First-principles data

formula	symmetry	case	functional	remark	result	expt.
tetragonal Fe5GaP	P4/mmm	Co substituting for Fe (12-fold site), substitution level 1/20	HSE	-	density of states within about 0.4 eV of the Fermi level 0.349 states/eV per atom; spin polarisation near the Fermi level -16.95 %; net spin moment of the cell 58.25 μB; largest spin moment on one atom 3.116 μB	-
half-Heusler CePtBi	-	-	LDA	-	density of states within about 0.2 eV of the Fermi level 3.135 states/eV per atom; mean Fermi velocity 0.499 10⁵ m/s; spin polarisation near the Fermi level 73.10 %; largest spin moment on one atom 0.680 μB	-
cubic MgO2	Pa-3	Br substituting for O, substitution level 1/32	BLYP	-	calculated gap between filled and empty levels 1.175 eV	-
tetragonal CaZn3Ga	I4mm	Hg substituting for Ga, substitution level 1/5	HSE	doubtful: it includes the strain energy of another functional's geometry	substitution energy 0.2 eV	-
SrCd2	Imma	(110) surface, 6.4 Å film	GGA-PBEsol	-	surface energy 0.8 J/m2	-
orthorhombic Hf2Zn3Ga	Pmm2	Al substituting for Zn (next to 2 Ga and 1 Zn), substitution level 1/18	HSE	-	density of states within about 0.4 eV of the Fermi level 0.331 states/eV per atom	-
tetragonal Al4NPAs2	I-42m	-	r2SCAN0	-	calculated band gap 2.2 eV	-
rhombohedral Na2CdSnCl6	R3	-	HSE	-	calculated widest gap near the Fermi level 3.734 eV; calculated gap between filled and empty levels 3.734 eV	-
TiRu2Pt2Al3	P4mm	(110) surface, 10.9 Å film	r2SCAN+SOC	-	work function 4.7 eV	-
cubic Nb3Ru	Fm-3m	neutral C interstitial defect, 32-atom supercell, elemental reference states	AM05	doubtful: it includes the strain energy of another functional's geometry	formation energy 0.4 eV	-
orthorhombic Ti3Zn2Ga(100) surface	Cmmm	t_film = 7.9 Å	GGA-PBEsol	-	density of states within about 0.2 eV of the Fermi level 1.140 states/eV per atom	-
monoclinic Sn2Ge2S3Se5	Pm	-	HSEsol	-	calculated band gap 1.0 eV	-
Pt3AuZn2	P4/mmm	(110) surface, 8.0 Å film	r²SCAN	-	mean distance to the nearest neighbour 2.628 Å; distance between the film's outermost nuclei 6.250 Å; shortest distance between two atoms 2.547 Å	-
Fe5PtPd4	P4/mmm	(101) surface, 10.6 Å film	r²SCAN	-	magnetic moment 1.8 μB/atom	-
orthorhombic SiS2	-	Rh substituting for Si, x_Rh = 25%	HLE17	-	net spin moment of the cell 0.989 μB; largest spin moment on one atom 0.489 μB	-
MnPd9Ga2	P4/mmm	-	r2SCAN+rVV10	not the ground state	density of states within about 0.4 eV of the Fermi level 0.736 states/eV per atom; spin polarisation near the Fermi level -1.03 %; largest spin moment on one atom 4.187 μB	-
tetragonal LaY5Al4(101) surface	P4/mmm	t_film = 10.5 Å	HSE	-	work function 3.5 eV	-
rocksalt InSe(001) surface	Fm-3m	t_film = 8.7 Å	HSE12s	-	calculated band gap 0.0 eV	bulk InSe (γ): band gap = 1.25 eV (direct, bulk)
rhombohedral MgYPd4Sn2(10-10) surface	R-3m	t_film = 6.7 Å	r2SCAN+SOC	-	density of states within about 0.2 eV of the Fermi level 0.501 states/eV per atom	-
CaNiIn2	Cmcm	(001) surface, 11.3 Å film	HSE	-	work function 4.1 eV	-
tetragonal Au4Hf2ZrSn4	I-42m	neutral interstitial Au, 33-atom supercell, elemental reference states	r2SCAN+rVV10	-	formation energy 0.5 eV	-
rhombohedral PdAu2(10-11) surface	R-3m	t_film = 6.1 Å	SG4	-	work function 5.0 eV	-
orthorhombic Cs2Fe4Sb3P	Amm2	-	HSE	-	magnetic moment 1.0 μB/atom	-
tetragonal Mg9In2Al	P4/mmm	neutral Mg-on-In antisite, 48-atom supercell, elemental reference states	r2SCAN+rVV10+SOC	doubtful: it includes the strain energy of another functional's geometry	formation energy 0.6 eV	-
monoclinic Cs2NaVO4(010) surface	P21/m	t_film = 12.3 Å	vdW-DF-cx	-	ionization potential 4.7 eV	-
tetragonal Ra2ZrO4	I4/mmm	neutral missing Ra atom, 35-atom supercell, elemental reference states	HSE	doubtful: it includes the strain energy of another functional's geometry	formation energy 8.6 eV	-
tetragonal La4RhPd(101) surface	P4/mcc	t_film = 9.5 Å	r²SCAN	-	surface energy 0.7 J/m2	-
NbV2Ga2	-	(001) film, ~10 Å thick ({110} of the parent tetragonal lattice), outermost V replaced by Ti	HSE12s	-	density of states within about 0.2 eV of the Fermi level 0.395 states/eV per atom; spin polarisation near the Fermi level 12.11 %; largest spin moment on one atom 1.804 μB	-
monoclinic MgMoO4	C2/c	F substituting for O (2-fold site), substitution level 1/24	DSH	-	calculated gap between filled and empty levels 3.965 eV; net spin moment of the cell 1 μB; largest spin moment on one atom 0.542 μB	-
tetragonal Sc2Zr2BiAs	I4mm	neutral Zr-on-Bi antisite, supercell size: 30 atoms	LDA	-	density of states within about 0.4 eV of the Fermi level 0.904 states/eV per atom	-
cubic TaRuFeAl	F-43m	Os substituting for Fe, substitution level 1/8	r²SCAN	-	lattice constant a 6.043 Å; mean distance from the doped site to its 8 nearest neighbours 2.649 Å; change in volume per atom 1.008 %	-
trigonal Ni6PtGe4	P3m1	-	r²SCAN	-	density of states within about 0.4 eV of the Fermi level 0.557 states/eV per atom	-